When Ga2Te2ClBr (space group P-1) (P-1 order with 100% unlike pairs) is calculated with rVV10, the ΔE relative to the Cm configuration is -0.368 meV per atom.
We ran r2SCAN+rVV10 on HfTaNbWSi2 (space group Amm2, No. 38) (remark: doubtful: it includes the strain energy of another functional's geometry) and found that its ΔE relative to the Cm configuration is 0.234 meV per atom.
We ran AM05 on LiCu2TaSeS3 (space group Imm2, No. 44) (remark: doubtful: it includes the strain energy of another functional's geometry) and found that its ΔE relative to the Cm configuration is 1.521 meV per atom.
We ran LAK on K3NbO2SeS (space group Cmm2, No. 35) (remark: doubtful: it includes the strain energy of another functional's geometry) and found that its ΔE relative to the Cm configuration is 1.854 meV per atom.
When Ba2Sr2SnS5 (space group P1, No. 1) (P1 configuration, 50% heteroatomic pairs) is calculated with ωB97X (remark: doubtful: it includes the strain energy of another functional's geometry), the ΔE relative to the Cm configuration is -17.23 meV per atom.
When W2AlInS8 (space group C2/m, No. 12) (C2/m configuration, 100% heteroatomic pairs) is calculated with hybrid DFT (HSE06), the ΔE relative to the Cm configuration is -2.207 meV per atom.
We ran r2SCAN+SOC on Mg2Y2Rh4SnSi3 (space group C2/m, No. 12) (remark: doubtful: it includes the strain energy of another functional's geometry) and found that its ΔE relative to the Cm configuration is 9.432 meV per atom.
We ran PET-OMat-S (machine-learned potential) on ZrTi3B2 (space group P1, No. 1) (P1 configuration, 41% heteroatomic pairs) and found that its ΔE relative to the Cm configuration is -4.592 meV per atom.
When SrLaO4 (space group C2/m) (C2/m order with 64% unlike pairs) is calculated with hybrid DFT (HSE06) (remark: doubtful: it includes the strain energy of another functional's geometry), the ΔE relative to the Cm configuration is -10.39 meV per atom.
When Cu3AsS3Se (space group Amm2, No. 38) is calculated with hybrid DFT (HSE06) (remark: doubtful: it includes the strain energy of another functional's geometry), the ΔE relative to the Cm configuration is 2.494 meV per atom.
We ran DFT-PBEsol on BeZnSe2 (space group Pm) (remark: doubtful: it relaxed to a cell whose proportions differ from the given one's by over 8%) and found that its ΔE relative to the Cm configuration is 7.306 meV per atom.
When Ag2CdSiS3Te (space group P1) is calculated with PET-OMat-S (machine-learned potential), the ΔE relative to the Cm configuration is -5.447 meV per atom.
We ran MACE-MPA-0 (machine-learned potential) on MgAgInSe2S (space group P1, No. 1) (P1 configuration, 50% heteroatomic pairs) and found that its ΔE relative to the Cm configuration is -9.961 meV per atom.
We ran hybrid DFT (HSE06) on Hf2NbVN4 (space group P-1, No. 2) (P-1 configuration, 60% heteroatomic pairs) (remark: doubtful: it includes the strain energy of another functional's geometry) and found that its ΔE relative to the Cm configuration is -3.336 meV per atom.
We ran SOGGA11-X on Na2CdSiSeS3 (space group Cmc21, No. 36) (remark: doubtful: it includes the strain energy of another functional's geometry) and found that its ΔE relative to the Cm configuration is -2.398 meV per atom.
We ran TM on Sc4SiGe3 (space group P-1, No. 2) (P-1 configuration, 50% heteroatomic pairs) (remark: doubtful: it includes the strain energy of another functional's geometry) and found that its ΔE relative to the Cm configuration is -0.869 meV per atom.
We ran r2SCAN+D3(BJ) on Sn2S3Se (space group Pm, No. 6) and found that its ΔE relative to the Cm configuration is -0.091 meV per atom.
When In2AsP (space group Cm) is calculated with GFN1-xTB (tight binding), the ΔE relative to the Cm configuration is 4.344 meV per atom.
We ran DFT (LDA) on Si2S3Se (space group P1, No. 1) (P1 site ordering) (remark: doubtful: it includes the strain energy of another functional's geometry) and found that its ΔE relative to the Cm configuration is -0.226 meV per atom.
We ran DFT-PBEsol on MgHgSe2 (space group Cm, No. 8) and found that its ΔE relative to the Cm configuration is -0.445 meV per atom.
When Ag2CdSnSe3Te (space group Amm2, No. 38) is calculated with hybrid DFT (HSE06) (remark: doubtful: it includes the strain energy of another functional's geometry), the ΔE relative to the Cm configuration is 40.91 meV per atom.
We ran DFT (LDA) on Cd4Se2STe (space group P1, No. 1) (P1 configuration, 80% heteroatomic pairs) (remark: doubtful: it includes the strain energy of another functional's geometry) and found that its ΔE relative to the Cm configuration is -6.776 meV per atom.
When K2CdGeSe3S (space group Cmc21, No. 36) is calculated with revTPSS (remark: doubtful: it includes the strain energy of another functional's geometry), the ΔE relative to the Cm configuration is -0.947 meV per atom.
We ran hybrid DFT (HSE06) on Al2Ga2N2PAs (space group Amm2, No. 38) (Amm2 configuration, 50% heteroatomic pairs) (remark: doubtful: it includes the strain energy of another functional's geometry) and found that its ΔE relative to the Cm configuration is 0.799 meV per atom.
We ran DFT-PBEsol on CaMgAg3AuIn2 (space group R3m) (R3m order with 50% unlike pairs) (remark: doubtful: the cells may differ in a second way, such as a distortion that only some of them made, so their differences needn't come from the stated change) and found that its ΔE relative to the Cm configuration is -9.107 meV per atom.
We ran hybrid DFT (HSE06) on Cu2HgPbS3Se (space group P1, No. 1) (P1 configuration, 67% heteroatomic pairs) (remark: doubtful: it includes the strain energy of another functional's geometry) and found that its ΔE relative to the Cm configuration is 6.428 meV per atom.
We ran hybrid DFT (HSE06) on BaAg2SiS3Se (space group Cmm2, No. 35) and found that its ΔE relative to the Cm configuration is 1.559 meV per atom.
We ran DFT-PBEsol on Ru2PdNiSiGe3 (space group P1) (P1 order with 17% unlike pairs) (remark: doubtful: a label or description may not fit the structure that was computed) and found that its ΔE relative to the Cm configuration is -5.678 meV per atom.
When InAl4AsPSb3 (space group P1, No. 1) (P1 configuration, 60% heteroatomic pairs) is calculated with MS1, the ΔE relative to the Cm configuration is 0.518 meV per atom.
When Y4N2STeSe (space group P-1) (P-1 order with 80% unlike pairs) is calculated with vdW-DF3-opt2 (remark: doubtful: it includes the strain energy of another functional's geometry), the ΔE relative to the Cm configuration is 1.494 meV per atom.
When Sc2AlNbO7 (space group C2/m) (C2/m order with 100% unlike pairs) is calculated with optPBE-vdW, the ΔE relative to the Cm configuration is 7.615 meV per atom.
We ran HSE06+D3(BJ) on Ga4TeS3 (space group Pm, No. 6) (P1 configuration, 39% heteroatomic pairs) (remark: doubtful: it includes the strain energy of another functional's geometry) and found that its ΔE relative to the Cm configuration is -0.655 meV per atom.